At the G0W0 with the Wannier-Mott model (from r2SCAN) level, trigonal NaGeSbTe3 (No. 156) (remark: with the binding by the Wannier-Mott model) shows a G0W0-BSE energy of the first direct exciton of 1.41 eV.
At the G0W0 with the Bethe-Salpeter equation (from r2SCAN) level, β-Al2TiO5 (Cmcm) shows a G0W0-BSE energy of the first direct exciton of 4.71 eV and a calculated Eb of the optical-gap exciton of 1.25 eV.
According to G0W0 with the Bethe-Salpeter equation (from r2SCAN), monoclinic mercury(II) molybdate (HgMoO4) (No. 15) has a G0W0-BSE energy of the first direct exciton of 3.71 eV and a calculated Eb of the optical-gap exciton of 0.53 eV.
At the G0W0 with the Bethe-Salpeter equation (from r2SCAN) level, orthorhombic ZnGaAlO4 (No. 74) shows a G0W0-BSE energy of the first direct exciton of 5.77 eV and a calculated Eb of the optical-gap exciton of 0.32 eV.
At the G0W0 with the Bethe-Salpeter equation (from r2SCAN) level, monoclinic Mg4ZnO5 (No. 12) shows a G0W0-BSE energy of the first direct exciton of 6.38 eV and a calculated Eb of the optical-gap exciton of 0.64 eV.
According to G0W0 with the Wannier-Mott model (from r2SCAN), trigonal SrZn2N2 (No. 164) has a G0W0-BSE energy of the first direct exciton of 1.63 eV.
According to G0W0 with the Bethe-Salpeter equation (from r2SCAN), GaAlO3 (R32) has a G0W0-BSE energy of the first direct exciton of 6.85 eV and a calculated Eb of the optical-gap exciton of 0.37 eV.
According to G0W0 with the Wannier-Mott model (from r2SCAN), InTeS (P21/c) has a G0W0-BSE energy of the first direct exciton of 1.18 eV.
At the G0W0 with the Bethe-Salpeter equation (from r2SCAN) level, alumotantite (aluminum tantalate) shows a G0W0-BSE energy of the first direct exciton of 5.10 eV and a calculated Eb of the optical-gap exciton of 0.54 eV.
At the G0W0 with the Wannier-Mott model (from r2SCAN) level, CdBeO2 (I-42d) (remark: with the binding by the Wannier-Mott model) shows a G0W0-BSE energy of the first direct exciton of 3.31 eV.
According to G0W0 with the Wannier-Mott model (from r2SCAN), TlHgSbTe3 (Cmc21) (remark: with the binding by the Wannier-Mott model) has a G0W0-BSE energy of the first direct exciton of 0.91 eV.